At the r2SCAN level, LiNi₂SbTe₂ in P6₃/mmc shows a bulk elastic modulus of 56 GPa.